{"compound": "gallium(III) arsenide (GaAs)", "system": "Ga antisite on the As site paired with Ga-site Zn, charge 0, spin 1/2, about Cs symmetry, nucleus: Ga with 3 Ga at 2.40 to 2.50 Å, part of the defect and with the most spin", "method": "r²SCAN on HSE06 geometries", "remark": "probably depends on the cell's size", "net spin within the atom's Voronoi cell [electrons]": 0.203}